Calculated properties

clean W(110), C atom (in C2H5Al; bonded to 2 H, C and Al) of reacted AlEt3 (split into C2H5Al (on W) and 2 × C2H5 (on W)), coverage 0.88 per nm²
functional: RPBE ΔSCF on r2SCAN+rVV10 geometries
remark: not checked against measurements; other products may be lower; a charge-transfer final state, so the main line may lie higher
core-level C 1s binding-energy shift (relative to C bonded to 2 H, C and Al in gaseous AlEt3, after adding the adsorbate-free surface's work function): -0.90 eV

hydrogen-passivated Si(111) surface with one H per outermost Si atom, C atom (in C5H3F6O2; bonded to H and 2 C) of reacted hexafluoroacetylacetone (enol) (turned into C5H3F6O2 (with H from the slab, on Si)), coverage 0.87 per nm²
functional: PBEsol ΔSCF on r2SCAN+rVV10 geometries
remark: not checked against measurements; other products may be lower
core-level C 1s binding-energy shift (relative to C bonded to H and 2 C in gaseous Hhfac): -2.36 eV

silanol-terminated SiO2 (α-cristobalite, (101) face) with 4.9 single ≡Si–OH sites per nm², C atom (bonded to 3 C and Mg; one of 2 alike) of intact adsorbed Mg(EtCp)2, coverage 0.61 per nm²
functional: r2SCAN ΔSCF on r2SCAN+rVV10 geometries
remark: not checked against measurements
core-level C 1s binding-energy shift (relative to C bonded to 3 C and Mg in gaseous Mg(EtCp)2): -0.97 eV
initial-state part of the C 1s shift (relative to C bonded to 3 C and Mg in gaseous Mg(EtCp)2): -0.39 eV
final-state (screening) part of the C 1s shift (relative to C bonded to 3 C and Mg in gaseous Mg(EtCp)2): -0.58 eV

amorphous Al2O3 with 7.2 F atoms/nm², C atom (bonded to 3 H and Ga; one of 2 alike) of intact adsorbed GaMe3, coverage 0.90 per nm²
functional: HSE06 ΔSCF on r2SCAN+rVV10 geometries
remark: not checked against measurements; one small patch, and a learned potential made the glass; the surface is metastable, as it has a lower form; at best metastable, as a reacted form is lower; a bond of the surface opens
core-level C 1s binding-energy shift (relative to C bonded to 3 H and Ga in gaseous GaMe3): 0.38 eV

adsorbate-free cubic-phase TaN(100) with structural distortion, C atom (bonded to O and 2 C) of intact adsorbed hexafluoroacetylacetone (enol), coverage 0.65 per nm²
functional: PBEsol ΔSCF on r2SCAN+rVV10 geometries
remark: not checked against measurements; the thin slab distorts; the surface is metastable, as it has a lower form; the slab is probably too thin, so it may be 0.4 eV off
core-level C 1s binding-energy shift (relative to C bonded to O and 2 C in gaseous Hhfac, 1.23, 1.43 and 1.54 Å from its heavy neighbours, after adding the adsorbate-free surface's work function): -4.37 eV

0.25 ML O(hcp)/Ru(0001)-(2×2), C atom (bonded to 3 H and B; C-B 1.61 Å; one of 2 alike) of intact adsorbed BMe3, coverage 0.99 per nm²
functional: RPBE ΔSCF on r2SCAN+rVV10 geometries
remark: not checked against measurements
core-level C 1s binding-energy shift (relative to C bonded to 3 H and B in gaseous BMe3, after adding the adsorbate-free surface's work function): -2.27 eV

clean Ir(111), C atom (in C2H6N; bonded to 3 H and N; one of 2 alike) of the adsorbed product of the step Hf(NMe2)4 → Hf(NMe2)3* + NMe2*, coverage 0.98 per nm²
functional: RPBE ΔSCF on r2SCAN+rVV10 geometries
remark: not checked against measurements; the product may have lower forms
core-level C 1s binding-energy shift (relative to C bonded to 3 H and N in gaseous Hf(NMe2)4, after adding the adsorbate-free surface's work function): -0.48 eV

bare TiN(100), C atom (bonded to 2 H and 2 C; one of 2 alike) of intact adsorbed (benzene)(1,3-cyclohexadiene)ruthenium, coverage 0.86 per nm²
functional: RPBE ΔSCF on r2SCAN+rVV10 geometries
remark: not checked against measurements; partly dissociated, with a bond stretched by over 18%; the hole is probably overscreened in this small cell; a charge-transfer final state, so the main line may lie higher
core-level C 1s binding-energy shift (relative to C bonded to 2 H and 2 C in gaseous Ru(C6H6)(chd), after adding the adsorbate-free surface's work function): -1.42 eV